DFT results

- Mo (Im3̄m), complex of an interstitial H atom and a substitutional P_Mo defect, 108-site cell, d_pair = 2.91 Å, 2 host neighbors in common, CN(H–Mo) = 4: r²SCAN P off-site displacement 0.09 Å